DFT results

crystal  system  method  remark  result
amorphous In-Ga-Zn oxide (In:Ga:Zn = 1:2:1)  O atom (bonded to 2 Ga and 1 Zn; 3.49 Å from the defect) at interstitial H (charge -1; as a hydroxyl; nearest metals Zn at 2.3 Å, Zn at 2.4 Å, Ga at 2.6 Å, Zn at 2.8 Å and Ga at 3.1 Å)  r2SCAN meta-GGA  such values missed their lab check; a learned potential made the glass; metals trap two of the electrons, and in HSE06 such forms are almost never as stable as charge +1  ¹⁷O quadrupole coupling constant (C_Q) 4.06 MHz; EFG asymmetry parameter η 0.89
amorphous In-Ga-O with In:Ga = 1:2  O atom (bonded to 1 In and 2 Ga; 1.59 Å from the defect) at interstitial H (charge -1; as a hydroxyl; nearest metals Ga at 2.5 Å, Ga at 2.5 Å, Ga at 2.5 Å, Ga at 2.6 Å and In at 2.8 Å)  HSE06 on r2SCAN geometries  such values missed their lab check; a learned potential made the glass; metals trap two of the electrons, and in HSE06 such forms are almost never as stable as charge +1; includes a lasting rearrangement of the glass  ¹⁷O quadrupole coupling constant (C_Q) -4.30 MHz
amorphous Ga-Zn-O with Ga:Zn = 1:2  O atom (bonded to 1 Ga and 3 Zn at 1.88 to 2.09 Å), quenched structure 6, no defects  HSE06 on r2SCAN geometries  such values missed their lab check; a learned potential made the glass  ¹⁷O quadrupole coupling constant (C_Q) 1.66 MHz
amorphous phase of In-Ga-Zn-O with 3:2:1 cation stoichiometry  O atom (bonded to 2 In and 2 Zn; 3.23 Å from the defect) at an O vacancy holding one H (charge -1; as H on metal; the missing O was bonded to 2 In, 1 Ga and 1 Zn; nearest metals Ga at 1.6 Å, In at 2.1 Å, In at 2.2 Å, Zn at 2.9 Å and Zn at 3.0 Å)  r2SCAN meta-GGA  such values missed their lab check; a learned potential made the glass; it may ionize in a larger cell; metals trap two of the electrons, and in HSE06 such forms are almost never as stable as charge +1  ¹⁷O quadrupole coupling constant (C_Q) 2.67 MHz; EFG asymmetry parameter η 0.45
amorphous In-Zn oxide (In:Zn = 1:3)  O atom (bonded to 2 In and 2 Zn; to 3 In and 1 Zn without the defect; 3.83 Å from the defect) at an O vacancy holding one H (charge -1; as H on metal; the missing O was bonded to 2 In and 1 Zn; nearest metals Zn at 1.9 Å, In at 2.1 Å, In at 2.2 Å, Zn at 2.6 Å and Zn at 2.9 Å)  r2SCAN meta-GGA  such values missed their lab check; a learned potential made the glass; it may ionize in a larger cell; metals trap two of the electrons, and in HSE06 such forms are almost never as stable as charge +1  ¹⁷O quadrupole coupling constant (C_Q) 0.94 MHz; EFG asymmetry parameter η 0.69
amorphous phase of In-Ga-Zn-O with 2:1:3 cation stoichiometry  O atom (bonded to 3 In and 1 Zn at 2.01 to 2.26 Å), quenched structure 3, no defects  HSE06 on r2SCAN geometries  such values missed their lab check; a learned potential made the glass  ¹⁷O quadrupole coupling constant (C_Q) 2.29 MHz
amorphous In-Ga-O with In:Ga = 1:1  O atom (bonded to 3 Ga; 2.24 Å from the defect) at interstitial H (charge -1; as a hydroxyl; nearest metals Ga at 2.3 Å, Ga at 2.6 Å, In at 2.6 Å, In at 2.9 Å and Ga at 3.1 Å)  r2SCAN meta-GGA  such values missed their lab check; a learned potential made the glass; metals trap two of the electrons, and in HSE06 such forms are almost never as stable as charge +1; includes a lasting rearrangement of the glass  ¹⁷O quadrupole coupling constant (C_Q) 6.29 MHz; EFG asymmetry parameter η 0.18
amorphous Ga-Zn-O with Ga:Zn = 2:1  O atom (bonded to 2 Ga and 1 Zn; 2.48 Å from the defect) at an O vacancy holding one H (charge -1; as H on metal; the missing O was bonded to 2 Ga and 2 Zn; nearest metals Ga at 1.8 Å, Zn at 2.1 Å, Zn at 2.1 Å, Ga at 2.4 Å and Ga at 3.3 Å)  r2SCAN meta-GGA  such values missed their lab check; a learned potential made the glass; metals trap two of the electrons; includes a lasting rearrangement of the glass  ¹⁷O quadrupole coupling constant (C_Q) 5.43 MHz; EFG asymmetry parameter η 0.35
amorphous In-Zn-O with In:Zn = 1:5  O atom (bonded to 4 Zn; 3.49 Å from the defect) at an O vacancy (charge 0; the missing O was bonded to 1 In and 3 Zn; nearest metals Zn at 1.7 Å, In at 1.8 Å, Zn at 2.1 Å, Zn at 2.2 Å and Zn at 3.2 Å)  HSE06 on r2SCAN geometries  such values missed their lab check; a learned potential made the glass; includes a lasting rearrangement of the glass  ¹⁷O quadrupole coupling constant (C_Q) 3.18 MHz
amorphous In-Ga-Zn oxide (In:Ga:Zn = 2:3:1)  O atom (bonded to 2 Ga and 1 Zn; 1.70 Å from the defect) at interstitial H (charge +1; as a hydroxyl; nearest metals Ga at 2.6 Å, Ga at 2.6 Å, In at 2.7 Å, Zn at 2.8 Å and Ga at 2.8 Å)  r2SCAN meta-GGA  such values missed their lab check; a learned potential made the glass; includes a lasting rearrangement of the glass  ¹⁷O quadrupole coupling constant (C_Q) 3.71 MHz; EFG asymmetry parameter η 0.37
amorphous Ga-Zn-O with Ga:Zn = 5:1  O atom (bonded to 3 Ga at 1.84 to 1.94 Å), quenched structure 6, no defects  HSE06 on r2SCAN geometries  such values missed their lab check; a learned potential made the glass  ¹⁷O quadrupole coupling constant (C_Q) 6.10 MHz
amorphous In-Zn-O with In:Zn = 1:2  O atom (bonded to 1 In and 3 Zn at 1.94 to 2.12 Å), quenched structure 3, no defects  r2SCAN meta-GGA  such values missed their lab check; a learned potential made the glass  ¹⁷O quadrupole coupling constant (C_Q) -1.58 MHz; EFG asymmetry parameter η 0.30